First-principles data

Crystal & Symmetry & System & Functional & Remark & Result \\
\hline
4H-carborundum & - & (Ga$_\text{Si}$ + S$_\text{C}$) complex, energetically preferred configuration in each charge state & DFT (r2SCAN) & not checked against measurements & algebraically smallest eigenvalue of P$_{ij}$, the elastic dipole tensor, in the +1 charge state with E$_{F}$ at the valence-band edge (positive if the crystal expands) 16.0 eV; middle eigenvalue of the elastic dipole tensor, charge state +1, E$_{F}$ at the valence band maximum (positive for lattice expansion) 19.2 eV; largest principal value of the elastic dipole tensor in charge state +1 with the Fermi level at the VBM (positive for lattice expansion) 21.3 eV \\
ordered Hf$_{0.5}$Zr$_{0.5}$O$_{2}$ & #7 & (La$_\text{Zr}$ + Sr$_\text{Hf}$) complex, chemically ordered alloy, most stable configuration at every charge state & hybrid DFT (HSE06) & not checked against measurements & algebraically smallest eigenvalue of P$_{ij}$, the elastic dipole tensor, in the -1 charge state with E$_{F}$ at the valence-band edge (positive if the crystal expands) 27.3 eV; middle eigenvalue of the elastic dipole tensor, charge state -1, E$_{F}$ at the valence band maximum (positive for lattice expansion) 41.1 eV; largest principal value of the elastic dipole tensor in charge state -1 with the Fermi level at the VBM (positive for lattice expansion) 49.2 eV \\
hexagonal La2O3 & P-3m1 & interstitial B, in the lowest form on its migration path & DFT (r2SCAN) & a rival form or path lies close; the supercell may bias an open shell's anisotropy; not checked against measurements & algebraically smallest eigenvalue of P$_{ij}$, the elastic dipole tensor, in the -1 charge state with E$_{F}$ at the valence-band edge (positive if the crystal expands) 16.0 eV; middle eigenvalue of the elastic dipole tensor, charge state -1, E$_{F}$ at the valence band maximum (positive for lattice expansion) 17.8 eV; largest principal value of the elastic dipole tensor in charge state -1 with the Fermi level at the VBM (positive for lattice expansion) 20.2 eV \\
alpha-aluminium oxide & #167 & (Mg$_\text{Al}$ + Zn$_\text{Al}$) complex, energetically preferred configuration in each charge state & DFT (r2SCAN) & the supercell may bias an open shell's anisotropy; not checked against measurements & lowest eigenvalue of the elastic dipole tensor in charge state 0 (positive for lattice expansion) 11.4 eV; intermediate eigenvalue of the elastic dipole tensor in charge state 0 (positive for lattice expansion) 13.2 eV; elastic dipole tensor, max. principal value (q = 0, > 0 for expansion) 14.2 eV \\
beta-gallia & - & (S$_\text{O}$ + Zn$_\text{Ga}$) complex, energetically preferred configuration in each charge state & DFT (r2SCAN) & not checked against measurements & algebraically smallest eigenvalue of P$_{ij}$, the elastic dipole tensor, in the +3 charge state with E$_{F}$ at the valence-band edge (positive if the crystal expands) 11.0 eV; middle eigenvalue of the elastic dipole tensor, charge state +3, E$_{F}$ at the valence band maximum (positive for lattice expansion) 20.9 eV; largest principal value of the elastic dipole tensor in charge state +3 with the Fermi level at the VBM (positive for lattice expansion) 37.6 eV \\
magnesia (MgO) & #225 & (Sc$_\text{Mg}$ + Vac$_\text{O}$) complex, energetically preferred configuration in each charge state & DD-r²SCAN & the supercell may bias an open shell's anisotropy; not checked against measurements & lowest eigenvalue of the elastic dipole tensor in charge state 0 (positive for lattice expansion) 6.9 eV; intermediate eigenvalue of the elastic dipole tensor in charge state 0 (positive for lattice expansion) 7.8 eV; elastic dipole tensor, max. principal value (q = 0, > 0 for expansion) 11.4 eV \\
wurtzite gallium(III) nitride & #186 & (F$_\text{N}$ + Mg$_\text{Ga}$) complex, energetically preferred configuration in each charge state & hybrid DFT (HSE06) & not checked against measurements & algebraically smallest eigenvalue of P$_{ij}$, the elastic dipole tensor, in the -1 charge state with E$_{F}$ at the valence-band edge (positive if the crystal expands) 1.2 eV; middle eigenvalue of the elastic dipole tensor, charge state -1, E$_{F}$ at the valence band maximum (positive for lattice expansion) 9.8 eV; largest principal value of the elastic dipole tensor in charge state -1 with the Fermi level at the VBM (positive for lattice expansion) 16.3 eV \\
diamond cubic elemental silicon & - & (Pd$_\text{Si}$ + H$_\text{i}$) complex, energetically preferred configuration in each charge state & DFT (r2SCAN) & - & algebraically smallest eigenvalue of P$_{ij}$, the elastic dipole tensor, in the +1 charge state with E$_{F}$ at the valence-band edge (positive if the crystal expands) -4.7 eV; middle eigenvalue of the elastic dipole tensor, charge state +1, E$_{F}$ at the valence band maximum (positive for lattice expansion) -4.6 eV; largest principal value of the elastic dipole tensor in charge state +1 with the Fermi level at the VBM (positive for lattice expansion) 11.6 eV \\
Si2N2O & Cmc21 & C on N's site next to interstitial H, in its lowest form at each charge & DD-r²SCAN & not checked against measurements & lowest eigenvalue of the elastic dipole tensor in charge state 0 (positive for lattice expansion) -0.1 eV; intermediate eigenvalue of the elastic dipole tensor in charge state 0 (positive for lattice expansion) 2.5 eV; elastic dipole tensor, max. principal value (q = 0, > 0 for expansion) 4.4 eV \\
cubic diamond (carbon) & - & (Mg$_\text{C}$ + Si$_\text{C}$) complex, energetically preferred configuration in each charge state & hybrid DFT (HSE06) & - & algebraically smallest eigenvalue of P$_{ij}$, the elastic dipole tensor, in the +1 charge state with E$_{F}$ at the valence-band edge (positive if the crystal expands) 14.6 eV; middle eigenvalue of the elastic dipole tensor, charge state +1, E$_{F}$ at the valence band maximum (positive for lattice expansion) 60.6 eV; largest principal value of the elastic dipole tensor in charge state +1 with the Fermi level at the VBM (positive for lattice expansion) 62.9 eV \\
hexagonal germanium oxide & - & (N$_\text{O}$ + Y$_\text{Ge}$) complex, energetically preferred configuration in each charge state & hybrid DFT (HSE06) & the pair may not be bound; not checked against measurements & algebraically smallest eigenvalue of P$_{ij}$, the elastic dipole tensor, in the -2 charge state with E$_{F}$ at the valence-band edge (positive if the crystal expands) -2.5 eV; middle eigenvalue of the elastic dipole tensor, charge state -2, E$_{F}$ at the valence band maximum (positive for lattice expansion) 4.9 eV; largest principal value of the elastic dipole tensor in charge state -2 with the Fermi level at the VBM (positive for lattice expansion) 7.5 eV \\
monoclinic zirconium oxide & #14 & (Cl$_\text{O}$ + Mg$_\text{Zr}$) complex, energetically preferred configuration in each charge state & hybrid DFT (HSE06) & the supercell may bias an open shell's anisotropy; unreliable, as a carrier is only weakly bound; not checked against measurements & algebraically smallest eigenvalue of P$_{ij}$, the elastic dipole tensor, in the -2 charge state with E$_{F}$ at the valence-band edge (positive if the crystal expands) 3.0 eV; middle eigenvalue of the elastic dipole tensor, charge state -2, E$_{F}$ at the valence band maximum (positive for lattice expansion) 13.4 eV; largest principal value of the elastic dipole tensor in charge state -2 with the Fermi level at the VBM (positive for lattice expansion) 18.0 eV \\
zinc-blende ZnS & - & (Ag$_\text{Zn}$ + Vac$_\text{Zn}$) complex, energetically preferred configuration in each charge state & HSEsol & the pair may not be bound; not checked against measurements & algebraically smallest eigenvalue of P$_{ij}$, the elastic dipole tensor, in the -3 charge state with E$_{F}$ at the valence-band edge (positive if the crystal expands) -1.2 eV; middle eigenvalue of the elastic dipole tensor, charge state -3, E$_{F}$ at the valence band maximum (positive for lattice expansion) -0.9 eV; largest principal value of the elastic dipole tensor in charge state -3 with the Fermi level at the VBM (positive for lattice expansion) -0.4 eV \\